Compound & Symmetry & System & Method & Theoretical Eg [eV] & experiment \\
\hline
Ti₄C₂GeSn(112̄0) & P6̄m2, no. 187 & d_slab = 4.7 Å & vdW-DF & 0.00 & - \\
Mn & P63/mmc & (0001) surface, 5.9 Å film & DFT (PBEsol) & 0.00 & bulk Mn (phase not stated): band gap = 0 eV (a metal, no gap) \\
NiCuTe(001) & P4/nmm, no. 129 & d_slab = 17.3 Å & hybrid DFT (HSE06) & 0.00 & - \\
Rb₂TeSeS₄ & P1, no. 1 & - & hybrid DFT (HSE06) & 2.07 & - \\